Computed values

- CdMn2I6 in C2/m: r2SCAN+U+rVV10 monolayer E_vac − E_VBM 6.52 eV, E_vac − E_CBM (monolayer) 3.78 eV, monolayer thickness excluding van der Waals radii 9.04 Å, interlayer d-spacing of the bulk 11.36 Å, min. interlayer contact length 4.10 Å
- (001)-oriented lutetium disilicate surface in P43212, top layer half a plane of Lu2Si2O2, then O, O, O, O, O, Lu2Si2O2, O, O, O, O, O, Lu2Si2O2, O, O, O, O, O and Lu2Si2O2: r2SCAN E − E_VBM of occupied surface states 0.47 eV, energy separation of unfilled surface states below the conduction-band bottom 0.67 eV, direction-averaged surface stress (tensile positive) -1.8 N/m
- CuGa3As2Te2 in P-4m2, vacancy on the Cu sublattice: r2SCAN+rVV10 with HSE06 band edges acceptor ionization energy (0/-1) 0.04 eV, transition level ε(0/-1) measured down from the CBM 0.90 eV
- BaB2S3O13 in Pnma, neutral vacancy on the Ba sublattice, Ba-rich: r2SCAN E_f 13.08 eV
- BiCdS2Br in C2/m, H at an interstitial site, optimal growth conditions for forming the defect: r2SCAN with HSE06 band edges (remark: further charges may be stable) defect formation energy ΔH_D,q (q = +1, E_F = E_V) -0.28 eV, defect formation energy ΔH_D,q (q = 0, E_F = E_V) 1.95 eV, defect formation energy ΔH_D,q (q = -1, E_F = E_V) 4.08 eV
- Wadsley–Roth Nb9O21(PO4) in I-4, Nb-site Ta, 2a site at (0, 0, 0): r2SCAN with HSE06 band edges (remark: By its imaginary polar vibration the perfect crystal would distort at 0 K, and these numbers are for the undistorted form; Its formation energy is below zero at every Fermi level, so either the crystal takes up this defect in bulk, or a competing phase that would limit it isn't listed) number of unpaired spins in charge state +3 1, number of unpaired spins in charge state +2 0.00, number of unpaired spins in charge state 0 0.00
- MgTa2O6 in P42/mnm, F on O's site, site 8j at 0.3 0.3 0.32, in the growth that favours it most: r2SCAN with HSE06 band edges (remark: further charges may be stable) midgap formation energy -1.08 eV
- ordered GeTe0.25Se0.75 in Pmn21, vacancy on the Se sublattice, 2a site at (0, 0.76, 0.03): r2SCAN+rVV10 with HSE06 band edges (remark: further charges may be stable; By its imaginary polar vibration the perfect crystal would distort at 0 K, and these numbers are for the undistorted form) transition level ε(+2/-2) measured from the VBM 0.10 eV, transition level ε(+2/-2) measured down from the CBM 0.78 eV